DFT results

We ran r²SCAN+rVV10 on a surface Rh atom (bonded to 9 Rh, and to N of the adsorbate; 0.3 Å above the adsorbate-free surface's top heavy atom; one of 4 alike) beside reacted Ta(NMe2)5 (split into C8H24N4Ta (on Rh) and C2H6N (on Rh)) on bare Rh(111) surface (coverage 1.01 per nm²) (remark: other products may be lower) and found that its minimum Rh–Rh bond length is 2.67 angstrom, its max. Rh-Rh bond distance is 2.87 angstrom and its Rh–N bond length to the adsorbate is 2.18 angstrom.